Computed values

Formula & Symmetry & Case & Functional & Remark & Result \\
\hline
4H-carborundum & - & As(Si)-F(C) associate, most stable configuration of each charge state & HSE06 hybrid DFT & not checked against measurements & defect level E(+2/+1) − Ev, hydrostatic strain with ΔV/V₀ = -1.5% 2.018 eV; defect level E(+2/+1) − Ev, hydrostatic strain with ΔV/V₀ = +1.5% 1.955 eV; CTL (+2/+1) referenced to the valence band edge, +2% in-plane biaxial strain on (001) 1.799 eV; defect level E(+2/+1) − Ev in the most stable orientation, uniaxially stressed along [100] to -1% strain 1.981 eV; defect level E(+2/+1) − Ev in the most stable orientation, uniaxially stressed along [100] to +1% strain 1.962 eV \\
zincite (zinc monoxide) & - & P(O) center, most stable configuration of each charge state & HSE06 hybrid DFT & not checked against measurements & defect level E(0/-1) − Ev, hydrostatic strain with ΔV/V₀ = -1.5% 1.812 eV; defect level E(0/-1) − Ev, hydrostatic strain with ΔV/V₀ = +1.5% 1.813 eV; CTL (0/-1) referenced to the valence band edge, -2% in-plane biaxial strain on (001) 1.859 eV; CTL (0/-1) referenced to the valence band edge, +2% in-plane biaxial strain on (001) 1.905 eV; defect level E(0/-1) − Ev in the most stable orientation, uniaxially stressed along [100] to -1% strain 1.832 eV; defect level E(0/-1) − Ev in the most stable orientation, uniaxially stressed along [100] to +1% strain 1.816 eV \\
polar orthorhombic hafnium(IV) oxide & Pca2_1 & C(O)-H(i) associate, most stable configuration of each charge state & HSE06 hybrid DFT & its two charges lie on unlike sites or axes; not checked against measurements & defect level E(+1/-1) − Ev, hydrostatic strain with ΔV/V₀ = -1.5% 2.950 eV; defect level E(+1/-1) − Ev, hydrostatic strain with ΔV/V₀ = +1.5% 2.931 eV; CTL (+1/-1) referenced to the valence band edge, -2% in-plane biaxial strain on (001) 2.940 eV; CTL (+1/-1) referenced to the valence band edge, +2% in-plane biaxial strain on (001) 2.934 eV; (+1/-1) charge transition level above the VBM at -1% strain under uniaxial stress along [100] 2.956 eV; (+1/-1) charge transition level above the VBM at +1% strain under uniaxial stress along [100] 2.921 eV \\
wurtzite aluminium nitride & P6_3mc & N(i) center, most stable configuration of each charge state & HSE06 hybrid DFT & not checked against measurements & defect level E(0/-1) − Ev, hydrostatic strain with ΔV/V₀ = -1.5% 2.671 eV; defect level E(0/-1) − Ev, hydrostatic strain with ΔV/V₀ = +1.5% 2.704 eV; CTL (0/-1) referenced to the valence band edge, -2% in-plane biaxial strain on (001) 2.979 eV; CTL (0/-1) referenced to the valence band edge, +2% in-plane biaxial strain on (001) 2.546 eV; defect level E(0/-1) − Ev in the most stable orientation, uniaxially stressed along [100] to -1% strain 2.702 eV; defect level E(0/-1) − Ev in the most stable orientation, uniaxially stressed along [100] to +1% strain 2.655 eV \\